CaO(100)/ScTaO<sub>4</sub>(11-1) by r2SCAN+rVV10 => work of separation (WoS) 1.12 J/m^2, minimum distance across the interface d<sub>min</sub> 1.97 angstrom, interface dipole barrier -2.42 eV
tetragonal GeO<sub>2</sub>(100)/Sb<sub>2</sub>Te<sub>3</sub>(0001) by r2SCAN+rVV10 => work of separation (WoS) 0.26 J/m^2, minimum distance across the interface d<sub>min</sub> 3.13 angstrom, interface dipole barrier 0.96 eV
β-Al<sub>0.25</sub>In<sub>0.5</sub>Ga<sub>1.25</sub>O<sub>3</sub>/β-Ga<sub>2</sub>O<sub>3</sub> heterostructure (substrate: β-In<sub>0.25</sub>Ga<sub>1.75</sub>O<sub>3</sub>(−201)) by a dielectric-dependent hybrid + SOC => conduction band offset (β-Ga<sub>2</sub>O<sub>3</sub> relative to β-Al<sub>0.25</sub>In<sub>0.5</sub>Ga<sub>1.25</sub>O<sub>3</sub>) -0.084 eV, calculated E<sub>g</sub>(β-Al<sub>0.25</sub>In<sub>0.5</sub>Ga<sub>1.25</sub>O<sub>3</sub>) 4.630 eV, calculated E<sub>g</sub>(β-Ga<sub>2</sub>O<sub>3</sub>) 4.803 eV
CoAl(110)/BN(0001) (layered boron nitride structure) interface by r2SCAN+rVV10 (remark: this method failed its lab check) => interfacial cleavage energy 0.35 J/m^2, W<sub>adh</sub> (upper limit 2 × metal surface energy) 0.35 J/m^2, contact angle (CA) 150 deg
TiS<sub>2</sub>(0001)/ZnV<sub>2</sub>O<sub>6</sub>(10-1) by r2SCAN+rVV10 with HSE06 band edges => valence band offset (TiS<sub>2</sub> relative to ZnV<sub>2</sub>O<sub>6</sub>) 1.97 eV, conduction band offset (TiS<sub>2</sub> relative to ZnV<sub>2</sub>O<sub>6</sub>) -1.00 eV
Al<sub>0.875</sub>Ga<sub>0.125</sub>As<sub>0.375</sub>Sb<sub>0.625</sub>/Al<sub>0.3125</sub>Ga<sub>0.6875</sub>As<sub>0.6875</sub>Sb<sub>0.3125</sub> heterostructure (substrate: InP(001)) by HSE06 + SOC => conduction band offset (Al<sub>0.3125</sub>Ga<sub>0.6875</sub>As<sub>0.6875</sub>Sb<sub>0.3125</sub> relative to Al<sub>0.875</sub>Ga<sub>0.125</sub>As<sub>0.375</sub>Sb<sub>0.625</sub>) -0.304 eV, valence band offset (Al<sub>0.875</sub>Ga<sub>0.125</sub>As<sub>0.375</sub>Sb<sub>0.625</sub> relative to Al<sub>0.3125</sub>Ga<sub>0.6875</sub>As<sub>0.6875</sub>Sb<sub>0.3125</sub>) -0.041 eV, calculated E<sub>g</sub>(Al<sub>0.875</sub>Ga<sub>0.125</sub>As<sub>0.375</sub>Sb<sub>0.625</sub>) 1.407 eV, calculated E<sub>g</sub>(Al<sub>0.3125</sub>Ga<sub>0.6875</sub>As<sub>0.6875</sub>Sb<sub>0.3125</sub>) 1.062 eV
RhGa/4H-SiC(000-1) by DFT (r2SCAN) => interface energy E<sub>int</sub> 1.48 J/m^2
TiAl(101)/SrHfO<sub>3</sub>(001) (orthorhombic perovskite type) interface by r2SCAN+rVV10 (remark: this method failed a lab check: a work of adhesion's change between two substrates) => interfacial cleavage energy 1.80 J/m^2, W<sub>adh</sub> (upper limit 2 × metal surface energy) 1.80 J/m^2, contact angle (CA) 97 deg
P-4m2 AlInP2(112) [zincblende (110)] on P21/c SrNb2O6(010) by r2SCAN+rVV10 => work of separation (WoS) 0.68 J/m^2, minimum distance across the interface d<sub>min</sub> 1.83 angstrom, interface dipole barrier 1.09 eV
substitutional Ga at the SiO<sub>2</sub>/Si(001) interface, Si site, dimer model, 2D concentration of 1.69×10¹⁴ atoms per cm² by DFT (r2SCAN) (remark: a nearly equal site gives another shift; energies inside the insulator are largely the cost of charging the slab; an idealized interface; this method failed its lab check) => total energy with the impurity replacing Si in the interior of Si minus that with it at the main interface site 0.05 eV, energy change on moving the solute from the main interface site to a substitutional site in the 6th Si atomic layer 0.04 eV, E(Si site, 3rd atomic layer of Si) − E(main interface site) 0.00 eV, relative energy (Si site in the 2nd Si atomic layer vs. main interface site) 0.03 eV, energy on the substitutional site in the first atomic layer of Si relative to the main interface site 0.46 eV, relative energy (Si site in bulk-like SiO<sub>2</sub> vs. main interface site) 4.63 eV
CoAl(110)/YOF(0001) (rhombohedral oxyfluoride type) interface by r2SCAN+rVV10 (remark: this method failed a lab check: a work of adhesion's change between two substrates) => interfacial cleavage energy 0.43 J/m^2, W<sub>adh</sub> (upper limit 2 × metal surface energy) 0.43 J/m^2, contact angle (CA) 147 deg
a-Al<sub>0.8</sub>Sc<sub>0.2</sub>O<sub>1.5</sub>/GaAs by r2SCAN with hybrid band edges (remark: a learned potential made the glass; this method failed its lab check) => electron injection barrier 2.319 eV, hole injection barrier 3.432 eV
MoAl5 on AlGaN2(0001) by r2SCAN with HSE06 band edges (remark: this method failed its lab check) => n-type SBH 1.01 eV, p-type SBH 3.17 eV
NbRh in contact with a-HfO<sub>2</sub> by r2SCAN with HSE06 band edges (remark: a learned potential made the glass; doubtful) => p-type SBH 3.966 eV
HgIn(10-14)/ZrSiO<sub>4</sub>(110) by r2SCAN+rVV10 => minimum distance across the interface d<sub>min</sub> 2.28 angstrom, interface dipole barrier -0.12 eV
SiC(110) [F-43m]/polar orthorhombic ZrO<sub>2</sub>(110) by r2SCAN+rVV10 with HSE06 band edges => valence band offset (SiC relative to ZrO<sub>2</sub>) 2.45 eV, conduction band offset (SiC relative to ZrO<sub>2</sub>) -0.83 eV [measured: the interface of ZrO2 with SiC (4H): conduction band offset = 1.6 eV (ZrO2's edge is the higher)]
ZnSnP<sub>2</sub>(110)/AlInP<sub>2</sub>(100) [zincblende (110)] by r2SCAN+rVV10 with HSE06 band edges (remark: not checked against measurements) => valence band offset (ZnSnP<sub>2</sub> relative to AlInP<sub>2</sub>) 0.31 eV, conduction band offset (ZnSnP<sub>2</sub> relative to AlInP<sub>2</sub>) -0.16 eV
PdTe(10-10)/In(101) by r2SCAN+rVV10 => work of separation (WoS) 1.14 J/m^2, minimum distance across the interface d<sub>min</sub> 2.72 angstrom, ΔΦ (PdTe relative to In) 0.99 eV
ZrAl<sub>3</sub>/c-BN(001) by DFT (r2SCAN) => interface energy E<sub>int</sub> 3.14 J/m^2
Ni(111)/LaPO<sub>4</sub>(010) (monazite type) interface by r2SCAN+rVV10 with HSE06 band edges => n-type SBH 3.53 eV
ScRh<sub>3</sub>(100)/TiPtGe(100) by r2SCAN+rVV10 (remark: this method failed a lab check: work of separation) => work of separation (WoS) 4.02 J/m^2
NiSi(001)/Si(001) interface with Ge substituted for Si, 2D concentration of 0.56×10¹⁴ atoms per cm² by DFT (r2SCAN) (remark: an idealized interface; this method failed its lab check) => electron Schottky barrier height shift, doped minus undoped -0.01 eV
TiAl(101)/Si<sub>3</sub>N<sub>4</sub>(0001) (β-silicon nitride structure) interface by r2SCAN+rVV10 (remark: this method failed its lab check) => interfacial cleavage energy 3.09 J/m^2, W<sub>adh</sub> (upper limit 2 × metal surface energy) 3.09 J/m^2, contact angle (CA) 59 deg
cubic CdS(111)A/Ag<sub>2</sub>BaSnS<sub>4</sub>(100) by r2SCAN+rVV10 with HSE06 band edges => valence band offset (CdS relative to Ag<sub>2</sub>BaSnS<sub>4</sub>) -1.42 eV, conduction band offset (CdS relative to Ag<sub>2</sub>BaSnS<sub>4</sub>) -0.63 eV